Simulation summary

ωB97M-V/SMD//B3LYP-D4 predicts that Si–N bond cleavage in Si(NH2)2F-NHSiH3 (a silicon nitride cluster model) by HF2⁻ with NH4⁺ in aqueous solution (3 further explicit waters, etchant at 1 mol/L, its parts already together, associative path) (remark: this method missed its lab check) has an electronic energy of the post-reactive complex measured from the reactants at infinite separation of -178.3 kJ mol⁻¹.
r²SCAN+rVV10 gives (Zn, Ti) co-doped layered hexagonal AlN with 8.33% Zn and 8.33% Ti on the cation sites, layers held flat (stress-free, one quasi-random Al40Zn4Ti4N48 cell) (remark: not checked against measurements) an energy difference from the wurtzite phase, E − E_wurtzite of 174.6 meV per formula unit.
LAK on r²SCAN geometries predicts that InGaZnO4 (space group R3m) doped with 3.1×10²¹ cm⁻³ B on 25% of the Ga sites (crystal with Ga and Zn in separate layers, periodic array of neutral dopants, at the undoped r2SCAN lattice, site symmetry 3m, no spin-orbit coupling) (remark: not checked against measurements) has a conduction band velocity renormalization v/v_undoped at the nominal Fermi level for one electron per dopant (corrected for Brillouin-zone folding) of 0.85, a retained spectral weight (unfolded conduction band, at the level for 1 electron/dopant) of 51 %, a fraction of conduction-band weight on boron at the level one electron per dopant would fill to of 3.0 % and a host CB weight on the substitution site before doping (at EF for one electron per dopant) of 4.5 %.
r²SCAN + Boltzmann transport with a constant mean free path gives Pb5Rh4 in Fmmm (r2SCAN structure, axes a < b < c) (remark: not checked against measurements) a three-axis-averaged transverse orbital Δρ/ρ(0) at Bℓ = 100 T nm (ℓ the mean free path) of 4.9 %, a three-axis-averaged transverse orbital Δρ/ρ(0) at Bℓ = 1000 T nm (ℓ the mean free path) of 86 %, a longitudinal orbital magnetoresistance Δρ/ρ at Bℓ = 100 T nm, averaged over three axes of 2.5 % and a longitudinal orbital magnetoresistance Δρ/ρ at Bℓ = 1000 T nm, averaged over three axes of 28 %.
RPBE predicts that HfO2 in P21/c (baddeleyite structure, axes a < b < c, β = 100°, in shear on (110) along [00-1], other stresses relaxed) has a shear component of the Cauchy stress at an imposed shear strain of 1.4% of 1.04 GPa, a shear component of the Cauchy stress at an imposed shear strain of 3.5% of 2.54 GPa, a shear component of the Cauchy stress at an imposed shear strain of 5.2% of 3.70 GPa, a shear component of the Cauchy stress at an imposed shear strain of 6.1% of 4.18 GPa, a shear component of the Cauchy stress at an imposed shear strain of 7% of 4.60 GPa and a shear component of the Cauchy stress at an imposed shear strain of 7.9% of 4.83 GPa.
HSE06 ΔSCF predicts that the mean line of the regular O atoms inside the amorphous HfO2 in a stack of HfO2 on InGaZnO4 (both amorphous) (remark: one small model of the interface; the band offset between the layers probably has the wrong sign) has an O 1s core-electron binding energy (CEBE) relative to Ev of amorphous InGaZnO4, after one-point calibration to experiment of 527.08 eV.
r²SCAN+rVV10 gives an M-phase (P21/c) Hf0.5Zr0.5O2 (011) film with 8 layers of metal ions and vacuum on both sides (Hf and Zr in alternate planes, with 3 × (O replaced by NH) on each face per 38 Å² cell) (remark: the same calculation in HSE06 missed its lab check; sensitive to the arrangement of H; the k-mesh can miss a band edge) an ionisation energy from the bulk band edge (face with the higher vacuum level) of 5.65 eV and a bulk-referenced ionization potential on the side with the lower vacuum level of 5.62 eV.
r²SCAN predicts that a freestanding 1.19 nm (001) film of PtSi in Pnma (16 atomic layers, both faces Si-terminated and cut 0.66 Å above the next Pt layer, 300 K, current along [010], by projection on atomic spheres) has a ballistic conductance projected onto layer 1 from the top (Si), normalised to the total of 6.3 %, a ballistic conductance projected onto layer 2 from the top (Pt), normalised to the total of 11.3 %, a ballistic conductance projected onto layer 3 from the top (Pt), normalised to the total of 9.3 %, a ballistic conductance projected onto layer 4 from the top (Si), normalised to the total of 2.8 %, a ballistic conductance projected onto layer 5 from the top (Si), normalised to the total of 2.1 % and a ballistic conductance projected onto layer 6 from the top (Pt), normalised to the total of 8.3 %.